Computed values

Crystal  Space group  System  Functional  Remark  Result
MoSi2  I4/mmm, #139  brittle cleavage along a (001) sheet of Sn solutes occupying Si lattice sites, C11b structure, 2.44 Sn per nm² or 1 per 4 primitive cells of the plane, charge-neutral cell, cleaved between atomic planes 1.33 Å apart, Si-terminated on both sides  r2SCAN+rVV10 on r2SCAN geometries  not checked against measurements  change in rigid work of separation per Sn atom relative to the pure crystal -1.53 eV; peak cohesive stress in unrelaxed cleavage, approximated by the stress at r2SCAN's peak-stress opening 32.1 GPa; relative shift of the maximum traction from the pure-crystal value, estimated at the opening of maximum traction in r2SCAN -11.7 %
Ru  P63/mmc  cleavage through a sheet of Sn on Ru sites in the (0001) plane, 3.95 Sn per nm² or 1 per 4 primitive cells of the plane, neutral cell, cut between atomic planes 2.13 Å apart  DFT (r2SCAN)  not checked against measurements; r2SCAN probably overstates the clean faces' magnetism  change in rigid work of separation per Sn atom relative to the pure crystal -1.96 eV; theoretical cohesive strength for rigid-block separation 33.0 GPa; peak traction change Δσ_max/σ_max,0 relative to the pure crystal -16.8 %